Computed values

[transition-state theory on rev-vdW-DF2//r²SCAN+rVV10] clean Ru(0001), dimethylbis(methylcyclopentadienyl)hafnium adsorbed on a full inhibitor layer of aniline (bound by aniline → C6H6N* + ½ H2; 1.9 per nm²), at a gas pressure of 10 Pa, in a 1.57 nm² simulation cell (remark: not checked against measurements; with estimated vibrations): log10(θ) at adsorption-desorption equilibrium for the intact molecule, 250 °C, reactions ignored = -7.4
[transition-state theory on rev-vdW-DF2//r²SCAN+rVV10] monoclinic HfO2(-111) hydroxylated to 2.3 OH/nm² at terminal sites and 2.3 OH/nm² at bridging sites, MoO2Cl2 adsorbed on a full inhibitor layer of butanethiol (bound by BuSH + OH* → C4H9S* + H2O; 3.8 per nm²), less one molecule per cell,, at a gas pressure of 10 Pa, in a 1.31 nm² simulation cell (remark: not checked against measurements; with estimated vibrations): log10(θ) at adsorption-desorption equilibrium for the intact molecule, 400 °C, reactions ignored = -1.7
[transition-state theory on rev-vdW-DF2//r²SCAN+rVV10] a-SiO2 (4.1 OH/nm²), reaction AlHMe2 → AlC2H6* + H* (AlHMe2 = hydridodimethylaluminium), at a gas pressure of 10 Pa, in a 1.45 nm² simulation cell (remark: this method missed its lab check on sticking probabilities; one patch of a glass that a learned potential made; the slab has a lower form; with estimated vibrations): common logarithm of the net per-site reaction rate in s⁻¹ at 150 °C, competition from other reactions ignored = -1.3, common logarithm of the net per-site reaction rate in s⁻¹ at 250 °C, competition from other reactions ignored = -1.2, common logarithm of the net per-site reaction rate in s⁻¹ at 350 °C, competition from other reactions ignored = -1.3, common logarithm of the net per-site reaction rate in s⁻¹ at 450 °C, competition from other reactions ignored = -1.3
[r²SCAN+rVV10] clean W(110), reaction MoO2(acac)2 → C10H13MoO6* + H* (by C-H scission; MoO2(acac)2 = bis(acetylacetonato)dioxomolybdenum) at a full inhibitor layer of (dimethylamino)trimethylsilane (bound by SiMe3(NMe2) → SiC5H14N* + ½ H2; 2.0 per nm²), less one molecule per cell,, 1.48 nm² supercell: reacting C–H bond distance at the saddle point = 1.45 Å, reacting H–W bond distance at the saddle point = 1.82 Å, reacting C–W bond distance at the saddle point = 2.34 Å
[transition-state theory on rev-vdW-DF2//r²SCAN+rVV10] clean Cu(111), reaction RuCpEt(CO)2 → Ru(C5H5)(CO)2* + Et* (RuCpEt(CO)2 = dicarbonyl(cyclopentadienyl)(ethyl)ruthenium), at a gas pressure of 10 Pa, in a 0.88 nm² simulation cell (remark: this method missed its lab check on sticking probabilities; a lower path may exist; the saddle may be that of another motion): log10(k/s⁻¹) from the adsorbed state at 250 °C = 3.9, common logarithm of the rate coefficient for the reverse process (per second) at 250 °C = -1.0, log10 of the gross forward rate per site in s⁻¹ at 250 °C, not corrected for the reverse reaction = -3.8
[transition-state theory on rev-vdW-DF2//r²SCAN+rVV10] bare TiN(100), reaction Ru(cymene)(chd) → Ru(chd)* + cymene* (Ru(cymene)(chd) = (1,3-cyclohexadiene)(p-cymene)ruthenium) at a full inhibitor layer of acetic acid (bound by AcOH → C2H3O2* + ½ H2; 5.6 per nm²), 1.78 nm² cell, gas at 10 Pa (remark: not checked against measurements; a surface atom is drawn up, over an unknown barrier; from a constrained structure, not a true saddle; its electronic state is in doubt; the final products' energy is unknown; the inhibitors move aside, over an unknown barrier; with estimated vibrations): common logarithm of the net per-site reaction rate in s⁻¹ at 150 °C, competition from other reactions ignored = -73.3, common logarithm of the net per-site reaction rate in s⁻¹ at 250 °C, competition from other reactions ignored = -59.8, common logarithm of the net per-site reaction rate in s⁻¹ at 350 °C, competition from other reactions ignored = -50.6